Compound; Symmetry; Case; experiment; Method; Bulk modulus [GPa]
Sr2HfTiO6; Amm2; -; -; MACE-MPA-0 (machine-learned potential); 134
titanium orthosilicate; Cmmm; -; -; SevenNet-l3i5 (machine-learned potential); 222
anatase (titanium dioxide); -; -; bulk modulus = 179 GPa (anatase); DFT (PBEsol); 192
SnGeSi4N8; R3m; -; -; GFN1-xTB (tight binding); 212
rock-salt silver bromide; -; started as P21/m; bulk modulus = 40.6 GPa (rock salt, 298 K, adiabatic, ultrasonic pulse); GFN1-xTB (tight binding); 55
bismuth oxyselenide; I4/mmm; -; -; MACE-MPA-0 (machine-learned potential); 88
Ga4P3F3; C2; -; -; PET-MAD-S 1.6 (machine-learned potential); 56
6H-germanium carbide; -; started as P63mc (form 1); -; PET-MAD-S 1.6+D3(BJ) (machine-learned potential); 184
HfTiSiGe; Pm; -; -; SevenNet-0 (machine-learned potential); 133
SrTaO3; Pm-3m; on the lattice of BaTaO3; -; optB88-vdW; 152
silicon carbide; P-6m2; started as P-6m2; SiC (phase not stated): bulk modulus = 213.1 GPa (ceramic, hot-pressed, sample density 3.177 g/cm3, ultrasonic); GFN1-xTB (tight binding); 79
In2AsSb; P-4m2; -; -; DFT (PBEsol); 49